Computed values

Calculations on the B20 CoSi(001) / 7 atomic planes of N-terminated rock-salt TiN(111) / B20 CoSi(001) junction (layers named in order from the bottom, domain matching 5:12:5 in surface cells, strain within 2.4%, close-packed rows offset in azimuth by 7° then 7° relative to the preceding layer) with PBEsol + Landauer transport (remark: the same calculation in r2SCAN missed its lab check on sharp joins of pure metals; an idealized interface; may not be converged; sensitive to the cell, as the crystal has few channels; its magnetic state is unsure) yield a specific resistance of 33.2 fΩ m², an average electron reflection coefficient of 70.8 % and an area-normalized Landauer conductance of 0.02130 ×10¹⁵ S/m².
Calculations on GaN, layered hexagonal, buckling suppressed by constraint, cation-site dopants Mg (12.5%) and Hf (12.5%) (fully relaxed Ga36Mg6Hf6N48 supercell, one special quasi-random structure) with HSE06 on r2SCAN+rVV10 geometries (remark: this method missed its lab check) yield a calculated E_gap (counting any defect levels) of 2.50 eV.
With HSE06 band edges on the r2SCAN+rVV10 line-up, we obtain for a short-circuited Pt(001)/PbTiO3(001)/Pt(001) capacitor with a tetragonal P4mm film (17 cation planes thick, ending in TiO2, fcc Pt strained to fit the film, abrupt single-domain model, with Hf in place of all the outermost cations at its top interface, polarized away from the top interface) (remark: this method missed its lab check) an n-type Schottky barrier with polarisation pointing away from the interface of 1.04 eV, a φ_Bn at the interface where P points from the film into the electrode of 1.00 eV, a p-type Schottky barrier with polarisation pointing away from the interface of 1.90 eV and a Schottky barrier for holes Φ_Bp (P toward the contact) of 1.94 eV.
Calculations on the bcc molybdenum (110) junction with an approximately 5 Å thick melt-quenched TiN film at the interface (mean of 3 small samples, listed from the bottom up, close-packed rows parallel) with r2SCAN + Landauer transport (remark: this method missed its lab check on sharp joins of pure metals; a learned potential made the glass; the film has reacted with the leads) yield a specific resistance of 2.38 fΩ m².
Calculations on the Si-N bond-breaking reaction of the SiON model cluster Si(OSiH3)2(NH2)-NHSiH3 by acid hydrolysis with H3O⁺ as the aqueous etchant (extra explicit waters: 3, etchant: 1 M, mechanism: associative) with LC-ωPBE-D3(BJ)/SMD//B3LYP-D4 (remark: this method missed its lab check; in ωB97M-V/SMD it lies below a neighboring minimum, so is no barrier from that side) yield a Gibbs energy ΔG of transition state 2 (transfer of hydrogen) relative to the infinitely separated reactants at 25 °C of 8.0 kJ mol⁻¹.
Calculations on the reaction 2 AlH3(N(CH3)3)(g) + MoO2F2(g) → Mo(s) + 2 AlF(g) + 4/3 N(CH3)3(g) + 2 CO(g) + 6 H2(g) + 1/3 N2(g) with CCSD(T) with measured sublimation enthalpies yield a reaction enthalpy ΔH at T = 298 K of 2.45 eV.
With DFT (LDA), we obtain for Ruddlesden-Popper Ca3Zr2O7 ((001) film at +2% biaxial strain, space group Cmc21, the ideal Ruddlesden-Popper cell's axes a ≤ b, single domain at 0 K and fixed strain) (remark: not checked against measurements) a ΔD/(ε_0 ΔE) normal to the film between E = ±1 MV/cm of 20.7, an induced polarization along the film normal at E = 1 MV/cm of 1.75 μC/cm2 and a stored energy density at an out-of-plane field of 1 MV/cm of 0.87 J/cm³.
With DFT (PBEsol), we obtain for rutile TiO2 with 2 Al for Ti and 1 O vacancy in 16 formula units (lowest arrangement found, (001) film at 0% biaxial strain, space group Cm, the ideal rutile cell's axes a ≤ b) (remark: not checked against measurements; functionals disagree on whether it's polar; the cell is polar, so this may be a frozen ferroelectric's response; undoped rutile TiO2 comes out much too soft; includes local shifts around the defects) an ionic polarization calculated from formal charges of 10.4 μC/cm2.
Calculations on Si_Rh-V_Rh pair in rhodium monosilicide [Pnma, #62] with DFT (r2SCAN) (remark: this method missed its lab check on diffusion in compounds) yield an effective defect formation energy in the stoichiometric compound at 300 °C of 4.60 eV.
Calculations on the gas-phase dissociation C2H5Cl → C2H5 + Cl (parent molecule: chloroethane) with CCSD(T)//ωB97X-D3(BJ) (remark: not checked against measurements) yield a bond dissociation energy D_0 of 3.55 eV.
With DFT (PBEsol), we obtain for anatase-type TiO2 with 3 Ga on the Ti sublattice and 1 Ga in interstitial positions per 12 formula units (lowest-energy configuration found, relaxed to zero stress, space group P1, parent anatase axes with a ≤ b, single domain at 0 K and constant strain) (remark: the same calculation in r2SCAN+rVV10 missed its lab check) a ΔD/(ε_0 ΔE) along a between E = ±1 MV/cm of 52.5, a ΔP_a at E = 1 MV/cm (stiffer polarity) of 4.36 μC/cm2, an energy-storage density W at E = 1 MV/cm (E ∥ a, stiffer sense) of 2.07 J/cm³, a P_ind at 1 MV/cm along the more polarizable of +a and −a of 4.77 μC/cm2 and an energy storage density at 1 MV/cm along the a axis, in the softer sense of 2.30 J/cm³.
With B2GP-PLYP-D3(BJ)//ωB97X-D3(BJ), we obtain for the reaction InCl(OH)(g) + e⁻ → In(OH)(g) + Cl⁻(g) (remark: not checked against measurements) a thermochemical threshold E_th(0 K) of -1.61 eV.
Calculations on aqueous [TeO2F2(OH)2]²⁻ (octahedral, singlet) with B3LYP-D4/C-PCM with 12 explicit outer waters yield a ⟨d(Te–F)⟩ of 2.016 Å, a mean Te=O distance of 1.878 Å, a Te–O(H) bond length (avg.) of 1.985 Å, a number of hydrogen bonds donated to outer-sphere water molecules of 2 and a H-bond count with outer waters (solute as acceptor) of 9.
With transition-state theory on r2SCAN+rVV10, we obtain for hexafluoroacetylacetone (enol) adsorbed on pristine Cu(111) (0.88 nm² supercell) an Arrhenius activation energy for molecular desorption (250 °C) of 0.78 eV, a log10 A (s⁻¹), molecular desorption, 250 °C of 18.2, a 150 °C rate constant for desorption as the intact molecule, as log10(k/s⁻¹) of 8.9, a 250 °C rate constant for desorption as the intact molecule, as log10(k/s⁻¹) of 10.7, a 350 °C rate constant for desorption as the intact molecule, as log10(k/s⁻¹) of 11.9 and a 450 °C rate constant for desorption as the intact molecule, as log10(k/s⁻¹) of 12.7.
Calculations on free-standing defect-free H-phase MoS2 monolayer with one Ir adatom, at 4% biaxial tensile strain (adsorption minimum, periodically repeated 81-atom sheet) with HSE06+rVV10 on r2SCAN+rVV10 geometries yield a HOMO energy relative to the vacuum level on the atom's side of -5.88 eV and an E_LUMO − E_vac (atom side) of -5.00 eV.
With DFT (r2SCAN), we obtain for an ordered alloy with zinc at a site fraction x = 1/8 on the gallium sublattice of gallium monoarsenide [F-43m, #216] (cell formula Ga7ZnAs8, SG F-43m, charge 0, tensile axis [111], other σ_ij = 0) a Ga-As bond length (most elongated bond of this type) under a tensile strain of 12.5% of 2.714 Å, a Ga-As bond length (most elongated bond of this type) under a tensile strain of 15% of 2.808 Å, a Ga-As bond length (most elongated bond of this type) under a tensile strain of 16.5% of 2.890 Å, a Ga-As bond length (most elongated bond of this type) under a tensile strain of 17.5% of 2.949 Å, a Ga-As bond length (most elongated bond of this type) under a tensile strain of 18.8% of 3.013 Å and a Ga-As bond length (most elongated bond of this type) under a tensile strain of 20% of 3.557 Å.
With rev-vdW-DF2//r2SCAN+rVV10, we obtain for an inhibitor layer of benzaldehyde (bound by benzaldehyde → C7H5O* + ½ H2) on bare Ru(0001) (1.57 nm² cell) (remark: r2SCAN+rVV10 missed its lab check on layers' densities and losses) a reaction energy per added molecule from 0 to 0.6 per nm² of -2.87 eV, a reaction energy per added molecule from 0.6 to 1.3 per nm² of -2.84 eV, a reaction energy per added molecule from 1.3 to 1.9 per nm² of -2.81 eV, a reaction energy per added molecule from 1.9 to 2.5 per nm² of -1.20 eV and a reaction energy per added molecule from 2.5 to 3.2 per nm² of 0.05 eV.
With PBEsol (partly with r2SCAN force constants) + T-matrix and Boltzmann transport, we obtain for a Si interstitial defect in hexagonal gallium mononitride (charge state +4, free-carrier scattering neglected, defect concentration 1 × 10²⁰ cm⁻³, directionally averaged) (remark: the same calculation in r2SCAN missed its lab check on dopants that give free carriers; the defect's scattering is probably a little low) a lattice thermal conductivity at 300 K with defect scattering from force-constant changes only (defect mass neglected) of 78.5 W/m-K.
Calculations on the first transition state encountered when HF and H3O⁺ jointly cleave the Y-O bond of YCl2(H2O)-OY(OH)2(H2O) (a cluster representing Y2O3) in aqueous solution (3 further explicit waters, etchant at 1 mol/L, its parts already together, a path on which the metal first binds the new group; at this point: Y-F forms) with ωB97M-V/SMD//B3LYP-D4 yield an Y-O Wiberg bond order (bond to the leaving group) of 0.46, a q_IAO(central Y) of 1.26 e, an IAO atomic charge on the departing O atom of -0.81 e and a Wiberg bond order of the Y–F bond being formed of 0.09.
With LAK on r2SCAN geometries, we obtain for an O atom (bonded to 1 In, 1 Ga and 1 Zn; 2.90 Å from the defect) at an O vacancy holding one H (charge +1; as H on metal; the missing O was bonded to 2 In and 2 Ga; nearest metals Ga at 2.1 Å, In at 2.2 Å, In at 2.2 Å, Ga at 2.4 Å and In at 3.5 Å) in amorphous In-Ga-Zn-O (In:Ga:Zn = 3:2:1) (remark: such values missed their lab check; a learned potential made the glass) a C_Q (e²qQ/h) of ¹⁷O of 4.30 MHz.
Calculations on the aqueous reaction H3PO4 + [Al(OH)3(NH2)]⁻ → NH3 + [P(O)(OH)2(OAl(OH)3)]⁻ (undissociated solutes at 1 mol L⁻¹ in pure water, no explicit solvent molecules) with LC-ωPBE-D3(BJ)/SMD//B3LYP-D4 (remark: checked against only a few measurements) yield a Gibbs free energy change for the reaction at 25 °C of -134.1 kJ mol⁻¹.
With ωB97M-V/SMD//B3LYP-D4 with 12 explicit outer waters, we obtain for [NbOCl(OH)3(H2O)]⁻ in aqueous solution (geometry: octahedral, multiplicity: 1) a combined IAO charge of all outer-sphere H2O molecules of -0.09 e.
Calculations on the gas-phase reaction Bi(OiPr)3 → BiH(OiPr)2 + Me2CO with PBE0-D3(BJ) yield a modulus of the imaginary harmonic frequency of the transition structure of 492 cm⁻¹, an internuclear distance of the partially broken C-H bond in the activated complex of 1.443 Å, an internuclear distance of the partially broken Bi-O bond in the activated complex of 2.458 Å and a Bi-H distance of the forming bond at the TS of 1.965 Å.
With DFT (r2SCAN), we obtain for a free-standing 1.71 nm thick (100) film of Rh [Fm-3m] (9 atomic layers) a geometry-optimised interlayer separation (layers 1 and 2 from the top) of 1.820 Å, a geometry-optimised interlayer separation (layers 2 and 3 from the top) of 1.908 Å and a geometry-optimised interlayer separation (layers 3 and 4 from the top) of 1.916 Å.